First-principles data

Crystal & Symmetry & Case & Method & F self-force constant along the softest principal axis [eV/Å²] & on-site force constant of F along the intermediate principal axis [eV/Å²] & Largest eigenvalue of the on-site force-constant matrix of F [eV/Å²] \\
\hline
monoclinic HfO$_{2}$ & P2$_{1}$/c & $\mathrm{F_{i}}$ center, in the q = -1 charge state & DFT-r2SCAN & 4.3 & 11.4 & 16.0 \\